Computed values

Q: What does HSE06 on r²SCAN geometries give for an O atom (bonded to 1 In and 2 Ga at 1.82 to 2.22 Å) in non-crystalline InGaZnO$_4$ formed by cooling at 3 kelvin per picosecond (defect-free quenched configuration #8) (remark: such values missed their lab check; a learned potential made the glass)?
A: The quadrupole coupling C_Q of ¹⁷O is 5.22 MHz.